First-principles data

With r2SCAN, of the electrons alone, at long wavelengths, we obtain for NbOBr3 [P-421m] a birefringence magnitude of 0.017 and a refr. index of 2.152. Calculations on Ba3Si4 [Immm] with r2SCAN+rVV10 yield a highest plasma frequency ωp in any direction of 3.91 eV and an ωp,max/ωp,mid of 1.8. Calculations on ordered Mg₀.₄Zn₀.₆Se [I-4m2] with HSE06 yield a calculated Eg of 2.79 eV. Calculations on Ga3AsP2 [Imm2] with r2SCAN yield a volume of 21.0 Å³ per atom. Calculations on LiCaSn₄ [P4/mmm] with r2SCAN yield a density ρ of 5.83 g cm⁻³, a ΔE vs. competing phases of 59 meV/atom, a cohesive energy of 3.11 eV/atom and a density of states at the Fermi energy of 0.42 per eV per atom. With r2SCAN, we obtain for Na₂TaVO₆ [R3] a volume of 11.2 Å³ per atom. Calculations on ScTi2Ir2B2 [Cmmm] with r2SCAN yield a net spin moment of 0.00 Bohr magnetons per atom. With r2SCAN, from the optical spectrum, we obtain for Nb5Mo4Pd [P4/mmm] (wavelength: 633, thickness: 10) an intraband plasma energy ħω_p of 4.78 eV. With r2SCAN+rVV10, we obtain for NaBeBr3 [C2/c] (remark: without LO-TO splitting) a highest optical phonon frequency at Γ of 550 cm^-1. With r2SCAN, we obtain for PbZnF₆ [R-3] an εs of 7.3. With r2SCAN, we obtain for NaAlO2 [I-42d] a maximum thickness-mode coupling k_t² for longitudinal bulk acoustic waves of 7.1 %, a piezoelectric charge coefficient d33 along the direction of its maximum of 9.3 pC/N, a maximum longitudinal piezoelectric constant e33 of 0.84 C/m², a highest e31,f of a substrate-clamped film of 1.24 C/m², a piezoelectric voltage coefficient g33 along the direction of its maximum of 135.6 mV m/N and a highest thin-film figure of merit for energy harvesting (e31,f²/ε) of 19.1 GPa. With r2SCAN, we obtain for MgAg2 [I4/mmm] a calculated Eg of 0.00 eV.